DFT results

| crystal | symmetry | theory | K0 [GPa] |
|---|---|---|---|
| NaSrLaBr₆ | P3 | MACE-MPA-0 (machine-learned potential) | 30 |
| NaInTe₂ | P3̄m1 | PET-OMat-S (machine-learned potential) | 27 |
| ZnHgSnGeP₄ | I4̄ | DFT-PBEsol | 74 |
| MoSi₂C₃ | P6₃mc | DFT-PBEsol | 225 |
| Ta₄Pd | Fmmm | PET-OMAD-S (machine-learned potential) | 191 |
| ZnIr₂Sn₂ | P3̄m1 | hybrid DFT (HSE06) | 163 |
| CoAl2 | I4/mmm | DFT (LDA) | 162 |
| NbAl | Cmmm | PET-OMAD-S (machine-learned potential) | 144 |
| Ag₂InAlTe₂Se₂ | P1 | MACE-MPA-0 (machine-learned potential) | 40 |
| SrAg₂Se₂ | P3̄m1 | hybrid DFT (HSE06) | 50 |
| La₆BiAsO₁₂ | R3̄ | DFT-PBEsol | 120 |
| In₆As₅N | P31m | MACE-MPA-0 (machine-learned potential) | 58 |